monoclinic HfO2 in P21/c, Ba on Hf's site next to W on Hf's site, charge -1, spin 1/2, about C1 symmetry, nucleus: Hf with 7 O at 2.04 to 2.30 Å, 3.4 Å from the atom with the most spin; HSE06 (remark: hardly checked against measurements for such a metal; the isotropic part lacks core polarization); ¹⁷⁷Hf isotropic hyperfine parameter a_iso 25.8 MHz; ¹⁷⁷Hf dipolar HFC A_dip (A∥ = A_iso + 2A_dip) 1.07 MHz